{"formula": "La3RhSn5", "sg": "P-62m, hexagonal", "xc": "r2SCAN", "DOS(E_F) (with SOC) [per eV per atom]": 0.74}
{"formula": "Ca2Rh3In", "sg": "R-3m", "xc": "r2SCAN", "unscreened plasma frequency [eV]": 3.84, "root mean square (RMS) electron velocity on the Fermi surface [×10⁵ m/s]": 4.61, "ρλ [×10⁻¹⁶ Ω m²]": 16.3, "min. plasma freq. [eV]": 3.62, "maximum Drude plasma frequency [eV]": 4.24, "ρ_0λ along the best axis [×10⁻¹⁶ Ω m²]": 15.1}
{"formula": "Cs3Sn2Br7", "sg": "I4/mmm", "xc": "r2SCAN+rVV10", "compression modulus [GPa]": 19}
{"formula": "Ni4AuAl5", "sg": "P4/mmm, tetragonal", "xc": "r2SCAN", "average Ni Bader charge [e]": -1.92, "average Au Bader charge [e]": -1.46, "average Al Bader charge [e]": 1.83}
{"formula": "La7SiBi2N2", "sg": "I4/mmm", "xc": "r2SCAN+rVV10", "calculated band gap [eV]": 0.00}
{"formula": "BaCoPuO5", "sg": "C2/c, monoclinic", "xc": "r2SCAN+U shifted to the HSE06 gap", "static refractive index n(0)": 2.23, "ε_∞": 4.97, "real refractive index (589 nm)": 2.56, "birefringence Δn at long wavelengths": 0.056, "birefringence Δn at 589 nm": 0.354, "photon energy at which the direct absorption coefficient reaches 1 μm⁻¹ [eV]": 2.19}
{"formula": "Ti3ZnC", "sg": "Pm-3m, cubic", "xc": "r2SCAN", "calculated band gap [eV]": 0.00}
{"formula": "TaRu6Ga5", "sg": "Cmmm, orthorhombic", "xc": "r2SCAN", "ε_1 at 633 nm": 10, "imaginary part of the dielectric function at 633 nm": 11}
{"formula": "Zr3N2S", "sg": "P63/mmc", "xc": "r2SCAN", "N-site V_zz [×10²¹ V/m²]": -0.34, "asymmetry parameter of the electric field gradient at N": 0.00, "magnitude of C_Q(N) [MHz]": 0.166, "max. NQR freq. (N) [MHz]": 0.125, "S-site V_zz [×10²¹ V/m²]": 4.53, "asymmetry parameter of the electric field gradient at S": 0.00}
{"formula": "LaMoO4", "sg": "Cmcm", "xc": "r2SCAN+U", "atomic volume [Å^3/atom]": 15.2}
{"formula": "Ag4As", "sg": "I4/m, tetragonal", "xc": "r2SCAN", "modulus of rigidity [GPa]": 19.9, "tensile modulus [GPa]": 55.9, "ν": 0.40, "ρ [g/cm3]": 9.52, "bulk modulus under hydrostatic loading [GPa]": 97.4, "A_U": 1.1}
{"formula": "La4CoAu3", "sg": "P4/mmm, tetragonal", "xc": "r2SCAN", "unscreened plasma frequency [eV]": 3.88, "root mean square (RMS) electron velocity on the Fermi surface [×10⁵ m/s]": 4.18, "ρλ [×10⁻¹⁶ Ω m²]": 15.1, "min. plasma freq. [eV]": 2.71, "maximum Drude plasma frequency [eV]": 4.35, "ρ_0λ along the best axis [×10⁻¹⁶ Ω m²]": 12.2}
{"formula": "Tm(OH)2Cl", "sg": "P21/m, monoclinic", "xc": "r2SCAN+rVV10 shifted to the HSE06 gap", "refractive index at 589 nm nearly normal to the bc plane": 1.78, "n_b(589 nm)": 1.84, "refractive index at 589 nm at 6° to the c axis": 1.85}
{"formula": "BiU3N4", "sg": "P4/mmm, tetragonal", "xc": "r2SCAN", "resistivity–mean free path product along the worst axis [×10⁻¹⁶ Ω m²]": 288, "spin polarisation of the current [%]": 76}
{"formula": "Ru2ZrIn", "sg": "P4/mmm, tetragonal", "xc": "r2SCAN", "n(Ru 4d) per atom summed over filled states": 7.5, "occupied Ru 4d band center relative to the Fermi level [eV]": -1.93, "n(Zr 4d) per atom summed over filled states": 2.8, "occupied Zr 4d band center relative to the Fermi level [eV]": -2.60, "n(In 5s) per atom summed over filled states": 1.0, "occupied In 5s band center relative to the Fermi level [eV]": -6.55}
{"formula": "Tl4Ru2OCl10", "sg": "I4/mmm, tetragonal", "xc": "r2SCAN+rVV10", "average Tl Bader charge [e]": 0.78, "average Ru Bader charge [e]": 1.51, "average O Bader charge [e]": -0.81, "average Cl Bader charge [e]": -0.53}
{"formula": "CaScAgAu", "sg": "F-43m, cubic", "xc": "r2SCAN", "ε_1 at 633 nm": -5.5, "imaginary part of the dielectric function at 633 nm": 7.8}
{"formula": "NaCrGeSe3", "sg": "P21/m, monoclinic", "xc": "r2SCAN+rVV10", "total magnetic moment per atom [μ_B/atom]": 0.50}
{"formula": "ordered In0.5Al0.5F3", "sg": "P-31c, trigonal", "xc": "r2SCAN", "hole effective mass m_h* in the (001) plane [m_e]": 11, "hole effective mass along the c axis [m_e]": 11}
{"formula": "BaF3", "sg": "P21/m, monoclinic", "xc": "r2SCAN", "Ba-site V_zz [×10²¹ V/m²]": 5.78, "asymmetry parameter of the electric field gradient at Ba": 0.03, "magnitude of C_Q(Ba) [MHz]": 33.0, "max. NQR freq. (Ba) [MHz]": 16.5}
{"formula": "Ra3MgNb2O9", "sg": "P-3m1, trigonal", "xc": "r2SCAN", "hole effective mass m_h* in the (001) plane [m_e]": 2.4, "hole effective mass along the c axis [m_e]": 2.7}
{"formula": "BaCa2VF8", "sg": "P2/m, monoclinic", "xc": "r2SCAN+U", "Pugh ratio (K/G)": 2.56, "compressional wave velocity [km/s]": 5.09, "shear wave velocity [km/s]": 2.58, "average sound velocity [km/s]": 2.89, "Debye characteristic temperature [K]": 352, "κ_min [W/(m·K)]": 0.96}
{"formula": "CuPdCl4", "sg": "C2/m, monoclinic", "xc": "r2SCAN+U+rVV10", "Cu-site V_zz [×10²¹ V/m²]": -9.87, "asymmetry parameter of the electric field gradient at Cu": 0.08, "magnitude of C_Q(Cu) [MHz]": 52.5, "max. NQR freq. (Cu) [MHz]": 26.3}
{"formula": "TiCrIrAl", "sg": "F-43m, cubic", "xc": "r2SCAN", "DOS(E_F) (with SOC) [per eV per atom]": 0.29, "SOC-corrected cohesive energy [eV per atom]": 5.21}